| compound | space group | theory | result |
|---|---|---|---|
| hexagonal La2 O6 Sc1 Y1 | P-6m2, #187 | LDA | elastic constant C33 359.5 GPa; elastic constant C44 30.57 GPa; highest zone-centre vibration of the computed cell 656.8 cm⁻¹; energy of mixing from LaYO3 and LaScO3 in the P-6m2 structure 16.01 meV/atom; Poisson's ratio (Hill average) 0.350; longitudinal speed of sound in a polycrystal 6.219 km/s |
| hexagonal Al1 Cu1 Ta1 | P-62m, #189 | PBEsol | elastic constant C33 243.2 GPa; elastic constant C44 120.7 GPa; Poisson's ratio (Hill average) 0.293; longitudinal speed of sound in a polycrystal 5.253 km/s; transverse speed of sound in a polycrystal 2.842 km/s; elastic Debye temperature 386.4 K |
| tetragonal Cu1 Hf2 P3 | P-4m2, #115 | PBEsol | elastic constant C33 225.4 GPa; elastic constant C44 27.11 GPa; Poisson's ratio (Hill average) 0.331; longitudinal speed of sound in a polycrystal 4.944 km/s; transverse speed of sound in a polycrystal 2.484 km/s; elastic Debye temperature 329.6 K |
| tetragonal Ag1 C1 Lu2 Ru1 | P4/mmm, #123 | vdW-DF2 | elastic constant C33 322.2 GPa; elastic constant C44 32.97 GPa; Poisson's ratio (Hill average) 0.292; longitudinal speed of sound in a polycrystal 4.209 km/s; transverse speed of sound in a polycrystal 2.280 km/s; elastic Debye temperature 281.7 K |
| HgSn4Se5 | I4/m | PBEsol | elastic constant C33 128.2 GPa; elastic constant C44 12.06 GPa; Poisson's ratio (Hill average) 0.346; longitudinal speed of sound in a polycrystal 3.446 km/s; transverse speed of sound in a polycrystal 1.671 km/s; elastic Debye temperature 189.8 K |
| tetragonal Mo1 N1 Nb1 | P4/nmm, #129 | PBEsol | elastic constant C33 552.1 GPa; elastic constant C44 136.2 GPa; Poisson's ratio (Hill average) 0.265; longitudinal speed of sound in a polycrystal 7.679 km/s; transverse speed of sound in a polycrystal 4.345 km/s; elastic Debye temperature 625.4 K |
| hexagonal Al1 Sc1 Si1 | P-62m, #189 | PBEsol | elastic constant C33 151.2 GPa; elastic constant C44 77.93 GPa; Poisson's ratio (Hill average) 0.235; longitudinal speed of sound in a polycrystal 7.560 km/s; transverse speed of sound in a polycrystal 4.449 km/s; elastic Debye temperature 573.4 K |
| rhombohedral Al2 C1 N1 O1 Y1 | R-3m, #166 | PBEsol | elastic constant C33 269.1 GPa; elastic constant C44 127.8 GPa; Poisson's ratio (Hill average) 0.225; longitudinal speed of sound in a polycrystal 8.794 km/s; transverse speed of sound in a polycrystal 5.239 km/s; elastic Debye temperature 751.3 K |
| trigonal Ag1 Cs1 F6 Pb1 | P312, #149 | PBEsol | elastic constant C33 20.05 GPa; elastic constant C44 8.62 GPa; Poisson's ratio (Hill average) 0.371; longitudinal speed of sound in a polycrystal 2.443 km/s; transverse speed of sound in a polycrystal 1.107 km/s; elastic Debye temperature 132.1 K |
| rhombohedral Cl6 Na1 Rh1 | R-3, #148 | PBEsol | elastic constant C33 39.13 GPa; elastic constant C44 7.39 GPa; Poisson's ratio (Hill average) 0.359; longitudinal speed of sound in a polycrystal 3.159 km/s; transverse speed of sound in a polycrystal 1.482 km/s; elastic Debye temperature 176.0 K |
| tetragonal C3 Nb2 Ta1 | P4/nmm, #129 | PBEsol | elastic constant C33 708.4 GPa; elastic constant C44 174.6 GPa; Poisson's ratio (Hill average) 0.232; longitudinal speed of sound in a polycrystal 7.777 km/s; transverse speed of sound in a polycrystal 4.594 km/s; elastic Debye temperature 681.5 K |
| trigonal N4 Nb2 V1 Zr1 | P3m1, #156 | PBEsol | elastic constant C33 644.2 GPa; elastic constant C44 153.6 GPa; Poisson's ratio (Hill average) 0.260; longitudinal speed of sound in a polycrystal 8.439 km/s; transverse speed of sound in a polycrystal 4.810 km/s; elastic Debye temperature 732.9 K |